## SiO₂ (amorphous, F coverage 4.1 nm⁻²), etch step (*O)2SiF2 + CH3F(g) → (*O)SiF3 + *OCH3 (CH3F breaking the Si-O back bond; once the site has reacted with 1 HF), site: Si, initial bonds: F 1.56 Å, F 1.57 Å, O 1.60 Å, O 1.60 Å, bond broken: 1.60 Å, cell area: 1.45 nm²
rev-vdW-DF2//r2SCAN+rVV10 results
remark: r2SCAN+rVV10 missed its lab check on barriers; one patch of a glass that a learned potential made; one site of one small amorphous model; the surface is metastable, as it has a lower form
activation barrier (from the adsorbed state): 2.27 eV
transition-state energy (relative to the separated reactants): 1.98 eV
reverse barrier: 2.40 eV
overall barrier (largest rise from any state to a later one): 2.27 eV